Simulation summary

[LDA] Cd3 O1 S2 in Cc (remark: doubtful: it includes the strain energy of another functional's geometry): energy of mixing from CdO and CdS in the P63mc structure = 26.16 meV/atom
[PBEsol] Cd6 O5 S1 in R3: energy of mixing from CdO and CdS in the P63mc structure = 23.59 meV/atom